formula  space group  case  method  remark  result
Pd₇P₃  No. 148  -  r²SCAN+rVV10//rev-vdW-DF2  not checked against measurements; counts from a falsely ferromagnetic state of an element  ΔG_f(200 °C) in the harmonic approximation, relative to solid Pd and black P -0.525 eV/atom; ΔG_f(300 °C) in the harmonic approximation, relative to solid Pd and black P -0.528 eV/atom; ΔG_f(400 °C) in the harmonic approximation, relative to solid Pd and black P -0.532 eV/atom
SiF₃I adsorbed on Si-terminated MnP-type RhSi(011) (axes b < a < c)  -  -  rev-vdW-DF2  -  ΔZPE of adsorption 0.01 eV; net QTAIM charge on the adsorbate 0.01 e; adsorption-induced work function change at a coverage of one adsorbate per 1.58 nm² -0.03 eV; top harmonic vibrational frequency of the adsorbed species 945 cm⁻¹
an O vacancy near the interface of amorphous SiO2 on amorphous InGaZnO4 (model 2)  -  5.7 Å into the amorphous SiO2 from interface 1, at a site bonded to 2 Si  HISS  one site in one model; the same calculation in HSE06 missed its lab check  ε(+2/0) − E_VBM, a-InGaZnO₄ 2.10 eV
ditantalum nitride  No. 164  randomly distributed substitutional Cl on N sites, 12.1 defects per 100 lattice sites, i.e. 36% of the N sublattice  r²SCAN on PBEsol geometries  the lattice partly rebuilt itself on relaxing; a cell changed shape, which a film might not allow; not fully relaxed  estimated relative weight of Ta states in the Fermi-level PDOS 95 %; estimated relative weight of N states in the Fermi-level PDOS 3 %; estimated relative weight of Cl states in the Fermi-level PDOS 2 %
sulfur replacing one host atom in the outermost plane of the copper (110) surface  -  -  BEEF-vdW on rescaled rev-vdW-DF2 geometries  the same calculation in rev-vdW-DF2 missed its lab check on pure metals; metastable, as the impurity lies lower away from the site  E_f(S_Cu) referenced to H₂S(g) − H₂(g) and solid Cu -0.92 eV; E_seg (vs. equivalent site 3.7 Å deep, negative when this site is preferred) -1.68 eV
SiO₂ (amorphous, dried, strained and exposed Si, free OH: 1.4/nm²)  -  C atom (bonded to 2 H, O and C) of intact adsorbed EtOH, at a coverage of 0.69/nm²  r²SCAN ΔSCF on r²SCAN+rVV10 geometries  its lab check passed, but had no case like this; one small patch, and a learned potential made the glass; the surface is metastable, as it has a lower form  C 1s binding energy (referenced to the vacuum level of the adsorbate-free surface, calibrated to one measured line) 293.60 eV
one Ru atom adsorbed on 6% biaxially tensile-strained free-standing monolayer h-BN with a single B vacancy  -  -  HSE06+rVV10 on r²SCAN+rVV10 geometries  the same calculation in r2SCAN+rVV10 missed its lab check  E_sheet + E_free atom − E_sheet+atom at the most stable site 8.83 eV; energy at the penetration transition state, referenced to the free atom -8.13 eV; lowest-energy-site energy with respect to an adatom on the pristine monolayer -7.47 eV; energy at the through-sheet saddle point with respect to an adatom on the defect-free sheet -6.77 eV
freestanding Hf₀.₅Zr₀.₅O₂ membrane with (001) faces and 6 cation layers, derived from the polar oIII polymorph (Pca2_1)  -  polar axis along c, alternating Hf/Zr layers, substitution of 2 Cl for one O, 1 per face per 26 Å² cell, face polarity labels taken from the as-cut slab  r²SCAN+rVV10  not checked against measurements; the film left that phase as it relaxed, and what it became depends on the search  mean cation–Cl bond length for 2-coordinate Cl on the negatively polarized surface 2.60 angstrom; mean net atomic charge from Bader analysis for chlorine bonded to 2 cations on the face at the negative end of the polarisation -0.64 e; mean cation–O bond length for 2-coordinate O on the negatively polarized surface 1.91 angstrom; mean net atomic charge from Bader analysis for oxygen bonded to 2 cations on the face at the negative end of the polarisation -1.14 e; mean cation–O bond length for 4-coordinate O on the negatively polarized surface 2.18 angstrom; mean net atomic charge from Bader analysis for oxygen bonded to 4 cations on the face at the negative end of the polarisation -1.36 e
isolated neutral Ru–Bi atom pair  -  lowest electronic state found, unrestricted calculation  scalar-relativistic CCSD(T)  less sure, as one determinant describes the pair poorly; unlike r2SCAN's  net number of unpaired electrons at 1.3 Å 1
hydrogenated amorphous silicon nitride (SiN:H) with 20% H (modelled as Si44N62H26)  -  reaction Si-N + NH3 → Si-NH2 + H-N of one molecule with one Si-N bond, at one 1.71 Å bond picked as typical, with the attacked Si bonded to 4 N, and the leaving N to 3 Si at angles of 111° and 131° to the bond, with the molecule beside it, before it reacts  r²SCAN+rVV10  the glass is a bond-switching model  net Bader charge of the silicon atom under attack 3.10 e; net atomic charge of the leaving N from Bader analysis -2.32 e; net atomic charge of the molecule's N from Bader analysis -1.27 e; Bader charge q(H) of the transferred atom 0.44 e
the gas-phase dissociation CF3Cl → CF3 + Cl  -  -  PBE0-D3(BJ)//ωB97X-D3(BJ)  not checked against measurements  ΔE_diss(0 K) 3.62 eV
gas-phase ScCl₃⁺ production via e⁻ + ScCl₃(OH₂) → ScCl₃⁺ + H₂O + 2e⁻  -  -  r²SCAN-D4//ωB97X-D3(BJ)  not checked against measurements  thermochemical reaction threshold ΔE(0 K) 11.88 eV
Si3N4 on GaN(1-100)  -  model's 2 Si atoms bonded to three N and one H in the amorphous Si3N4 in a stack  PBEsol on HSE06 geometries  atoms' shifts narrowly missed their lab check; one small model of the interface; the frozen core made Si's shifts 12% too large in test molecules  mean initial-state Si 2p binding energy shift relative to the average in the amorphous Si₃N₄ interior -0.36 eV; min ΔE_B(Si 2p, initial state) relative to the amorphous Si₃N₄ interior mean -0.53 eV; highest initial-state Si 2p binding energy shift with respect to the average inside the a-Si₃N₄ -0.20 eV
gas-phase dissociation HfCp2F2⁻ → HfCpF2 + Cp⁻  -  -  ωB97M-V//ωB97X-D3(BJ)  not checked against measurements; more diffuse functions might bind the anion more; the ion is at best metastable; a dipole-bound anion wouldn't show in this basis  energy of dissociation at 0 K 2.01 eV
Ti-doped antipolar orthorhombic Pbca ZrO₂ with 6.25% of the cation sites occupied by Ti  -  epitaxially strained to the (111) plane of the polar phase at -2% biaxial strain, in its own lowest-energy orientation, single Zr₃₀Ti₂O₆₄ SQS  DFT-PBEsol  not checked against measurements  total energy difference with respect to the Pca2_1 ferroelectric film -17.6 meV per formula unit
amorphous In-Ga-Zn-O (In:Ga:Zn = 1:1:2)  -  O atom (bonded to 2 In and 2 Zn; 2.79 Å from the defect) at interstitial H (charge -1; as a hydroxyl; nearest metals Zn at 2.4 Å, Zn at 2.5 Å, In at 2.7 Å, Zn at 2.8 Å and Zn at 3.3 Å)  DFT (r2SCAN)  such values missed their lab check; a learned potential made the glass; metals trap two of the electrons, and in HSE06 such forms are almost never as stable as charge +1; includes a lasting rearrangement of the glass  oxygen-17 quadrupolar coupling C_Q 1.64 MHz; quadrupolar asymmetry 0.41
Sr₂TiO₄:Pb (Ruddlesden-Popper structure, 2 Pb in place of Sr per 4 f.u.)  -  lowest arrangement found, stress-free, space group P-1, the ideal Ruddlesden-Popper cell's axes a ≤ b  DFT-PBEsol  the same calculation in r2SCAN+rVV10 missed its lab check  ω_soft (E ∥ a) 90 cm⁻¹; frequency of the soft mode polarized along b 140 cm⁻¹; c-axis soft-mode frequency 197 cm⁻¹; proportion of the ionic dielectric response along a arising from the soft phonon 0.14; soft-mode fraction of the ionic dielectric constant along b 0.15; fraction of the c-axis ionic permittivity due to the soft mode 0.29
Si(100)-(2×1), with one H on each dimer atom  -  GeCl4 adsorbed, 1.18 nm² cell  ωB97M-V//r²SCAN+rVV10  not checked against measurements  adsorption energy for molecular (undissociated) adsorption, negative if favourable -0.44 eV
non-crystalline In-Ga oxide of metal composition In:Ga = 1:1  -  O atom (bonded to 2 In and 1 Ga; 3.11 Å from the defect) at an O vacancy holding one H (charge +1; as H on metal; the missing O was bonded to 4 In; nearest metals In at 2.2 Å, In at 2.3 Å, In at 2.4 Å, In at 2.5 Å and In at 3.7 Å)  DFT (r2SCAN)  not checked against measurements; a learned potential made the glass; without the cell's charged background, about 0.2 eV higher per unit of positive charge; with the core hole its sign may differ  O 1s binding energy shift in the initial-state approximation, relative to the O mean in the pristine film -0.28 eV; initial-state O 1s core-level binding energy shift relative to the same atom in the defect-free structure 0.13 eV
amorphous In-Ga-Zn-O (In:Ga:Zn = 3:1:1)  -  O atom (bonded to 2 In and 1 Ga; 3.05 Å from the defect) at an O vacancy holding one H (charge +1; as H on metal; the missing O was bonded to 2 In and 1 Zn; nearest metals In at 1.9 Å, In at 2.2 Å, Zn at 3.0 Å, Ga at 3.2 Å and In at 3.7 Å)  DFT (r2SCAN)  such values missed their lab check; a learned potential made the glass; includes a lasting rearrangement of the glass  oxygen-17 quadrupolar coupling C_Q 4.05 MHz; quadrupolar asymmetry 0.84
dissociation equilibrium [Ga(C₃H₃O₄)(H₂O)₅]²⁺ ⇄ H⁺ + [Ga(C₃H₂O₄)(H₂O)₄]⁺ + H₂O in aqueous medium  -  ligand, in any protonation state: malonate  ωB97M-V/SMD//B3LYP-D4 with 12 explicit outer waters  this method missed its lab check; the method's mean absolute error on like measurements is 1.6 log units  acidity constant pK_a at 25 °C -3.2; standard Gibbs free energy of reaction at 25 °C -18.2 kJ/mol
polar orthorhombic (Pca21) HfO₂ with Al on 6.25% of the cation sites and compensating vacancies on 1.56% of the O sites  -  (111) film, -2% biaxial strain, Hf₃₀Al₂O₆₃ SQS cell, single domain, axis 1 = long axis, axis 3 ∥ P (fluorite reference)  DFT-PBEsol  not checked against measurements; the polar phase is strongly distorted  elastic stiffness C44 36 GPa; elastic stiffness C55 54 GPa; elastic stiffness C66 59 GPa
clean Mo(110)  -  reaction Mo(cht)(CO)3 → Mo(cht)(CO)2* + CO* (Mo(cht)(CO)3 = tricarbonyl(cycloheptatriene)molybdenum) at a full inhibitor layer of butanethiol (bound by BuSH → C4H9S* + ½ H2; 5.9 per nm²), A = 1.54 nm², P = 10 Pa  transition-state theory on optB88-vdW//r²SCAN+rVV10  not checked against measurements; from a constrained structure, not a true saddle; the final products' energy is unknown; the inhibitors move aside, over an unknown barrier; the top may be a constrained point on the way into the layer; with estimated vibrations  log10 of the net turnover frequency in s⁻¹ at 150 °C, neglecting competing reactions -72.6; log10 of the net turnover frequency in s⁻¹ at 250 °C, neglecting competing reactions -59.6; log10 of the net turnover frequency in s⁻¹ at 350 °C, neglecting competing reactions -50.7
elementary step AlF₃* + * → AlF₂* + F* on Rh(111)  -  -  rev-vdW-DF2  this method missed its lab check  intrinsic activation energy of the surface step, from the adsorbed reactant 1.16 eV; E_a,app (from the gas-phase reactant) -0.10 eV